We ran DD-PBE0 on r²SCAN geometries on an additional lanthanum atom in the amorphous Al2O3 matrix (charge +3, mean over cells) (remark: not checked against measurements; a learned potential made the glass; a lower path may be missing) and found that its energy barrier to migrate 10 Å from the most stable site is 5.37 eV. We ran r2SCAN on an extra Li atom in amorphous SiOCN with 11% H (charge +1, mean over cells) (remark: not checked against measurements; the glass is a bond-switching model) and found that its energy barrier to migrate 10 Å from the most stable site is 0.89 eV. When an extra Ni atom in amorphous Al2O3 (charge +1, mean over cells) is calculated with DD-PBE0 on r²SCAN geometries (remark: not checked against measurements; a learned potential made the glass; a lower path may be missing), the energy barrier to migrate 10 Å from the most stable site is 2.28 eV. When a single Na interstitial in silicon-rich amorphous SiN:H with 13% H content (charge +1, mean over cells) is calculated with r²SCAN+rVV10 on r²SCAN geometries (remark: not checked against measurements; the glass is a bond-switching model; a lower path may be missing), the energy barrier to migrate 10 Å from the most stable site is 2.31 eV. When a single Ba impurity atom in fluorosilicate glass (FSG) (SiOF) with 7% F (charge +2, mean over cells) is calculated with PBEsol on r²SCAN geometries (remark: not checked against measurements; the glass is a bond-switching model), the energy barrier to migrate 10 Å from the most stable site is 1.09 eV. We ran PBEsol on r²SCAN geometries on an extra Na atom in porous organosilicate glass (SiCOH) with two methyl groups to three Si (charge 0, mean over cells) (remark: not checked against measurements; the glass is a bond-switching model) and found that its energy barrier to migrate 10 Å from the most stable site is 0.23 eV. When Al_i in a-SiCN:H ([H] = 39 at.%) (charge +1, mean over cells) is calculated with r²SCAN+rVV10 on r²SCAN geometries (remark: not checked against measurements; the glass is a bond-switching model; a lower path may be missing), the energy barrier to migrate 10 Å from the most stable site is 3.40 eV. When an additional rhodium atom in the amorphous HfO2 matrix (charge 0, mean over cells) is calculated with r2SCAN (remark: not checked against measurements; a learned potential made the glass), the energy barrier to migrate 10 Å from the most stable site is 2.42 eV. We ran HSE06 on r²SCAN geometries on one excess Ca atom in amorphous carbon hydrogenated to 36 at.% H (charge +1, mean over cells) (remark: not checked against measurements; the glass is a bond-switching model; charge or spin leaves the guest in some cells) and found that its energy barrier to migrate 10 Å from the most stable site is 1.82 eV. We ran HSE06 on r²SCAN geometries on an additional copper atom in the amorphous Zn2SiO4 matrix (charge +1, mean over cells) (remark: not checked against measurements; a learned potential made the glass) and found that its energy barrier to migrate 10 Å from the most stable site is 1.35 eV. When an additional magnesium atom in the amorphous SiO2 matrix (charge +2, mean over cells) is calculated with HSE06 on r²SCAN geometries (remark: not checked against measurements; a learned potential made the glass), the energy barrier to migrate 10 Å from the most stable site is 1.29 eV. When an extra La atom in amorphous Al2SiO5 (charge +3, mean over cells) is calculated with PBEsol on r²SCAN geometries (remark: not checked against measurements; a learned potential made the glass; a lower path may be missing), the energy barrier to migrate 10 Å from the most stable site is 3.94 eV. When an isolated Ca atom dissolved in a-SiOC (9% C, no H) (charge +2, mean over cells) is calculated with DD-PBE0 on r²SCAN geometries (remark: not checked against measurements; the glass is a bond-switching model), the energy barrier to migrate 10 Å from the most stable site is 1.54 eV. When an additional aluminum atom in the amorphous SiO2 matrix (charge 0, mean over cells) is calculated with PBEsol on r²SCAN geometries (remark: not checked against measurements; a learned potential made the glass; a lower path may be missing; charge or spin leaves the guest in some cells), the energy barrier to migrate 10 Å from the most stable site is 2.22 eV. When an extra La atom in amorphous InGaZnO4 (charge +3, mean over cells) is calculated with r²SCAN+rVV10 on r²SCAN geometries (remark: not checked against measurements; a learned potential made the glass; a lower path may be missing), the energy barrier to migrate 10 Å from the most stable site is 3.76 eV. When an extra Mo atom in hydrogenated amorphous silicon carbide (SiC:H) with 42% H (charge 0, mean over cells) is calculated with r²SCAN+rVV10 on r²SCAN geometries (remark: not checked against measurements; the glass is a bond-switching model; a saddle is unconfirmed; a lower path may be missing), the energy barrier to migrate 10 Å from the most stable site is 3.85 eV.